Task: estimate the r²SCAN+rVV10 result for orthorhombic bismuth iron sulfide BiFeS3 (space group No. 54).
Answer: shear modulus 17 GPa and Young's modulus 44 GPa

Q: What does DFT-r2SCAN give for orthorhombic ZrSi2 (zirconium disilicide) (space group No. 63)?
A: The shear modulus is 101 GPa and the Young's modulus is 240 GPa.
When it is measured, the Young's modulus is 262.82 GPa (293 K).

Task: estimate the r²SCAN+rVV10 result for wurtz-stannite Ag2CdGeS4.
Answer: shear modulus 15 GPa and Young's modulus 41 GPa

Q: What does r²SCAN+rVV10 give for tetragonal yttrium beryllium carbide Y2BeC2 (space group No. 139)?
A: The formation energy is -0.42 eV per atom.

Q: What does DFT-r2SCAN give for orthorhombic ruthenium niobium oxide Ru3Nb5O16 (space group No. 35)?
A: The formation energy is -2.32 eV per atom.

Q: What does DFT-r2SCAN give for hexagonal Tl2SiF6 (thallium fluorosilicate) (space group No. 186)?
A: The net magnetic moment is 0.00 μB per atom.

Task: estimate the DFT-r2SCAN result for stannite Cu2HgSnSe4.
Answer: density 6.41 g/cm³, energy above competing phases -1 meV/atom and cohesive energy 3.04 eV/atom
In experiments on it, the density is 6.45 g/cm³ (tetragonal, experimental density).

Task: estimate the DFT-r2SCAN result for trigonal copper scandium zirconium nitride CuSc7Zr8N16 (space group No. 164).
Answer: cohesive energy 6.78 eV/atom and states at Fermi level 0.192 per eV per atom